r²SCAN predicts that ZrPtBa2O6 (Fm-3m) has a rms displacement along one axis at 0 K (Ba) of 0.035 Å, a rms displacement along one axis at 0 K (Pt) of 0.023 Å, a rms displacement along one axis at 0 K (Zr) of 0.031 Å and a rms displacement along one axis at 0 K (O) of 0.057 Å.